First-principles data

Task: estimate the r²SCAN+U result for nickel(II) pyrovanadate (Ni$_{2}$V$_{2}$O$_{7}$) [P2$_{1}$/c].
Answer: elastic constant C$_{46}$ 0.5 GPa

Task: estimate the r2SCAN result for NbVW$_{6}$ [P4/mmm].
Answer: interband imaginary permittivity ε″ at 0.5 eV 29, interband imaginary permittivity ε″ at 0.75 eV 31, interband imaginary permittivity ε″ at 1 eV 33, interband imaginary permittivity ε″ at 1.25 eV 33, interband imaginary permittivity ε″ at 1.5 eV 30 and interband imaginary permittivity ε″ at 2 eV 23

Q: What does r²SCAN+rVV10 give for CmCl$_{5}$ [P-1]?
A: The E$_{f}$ is -1.74 eV atom⁻¹.

Task: estimate the r2SCAN result for Ru$_{2}$CrSb [Fm-3m].
Answer: shortest Ru–Cr bond length 2.69 angstrom and shortest Ru–Sb bond length 2.69 angstrom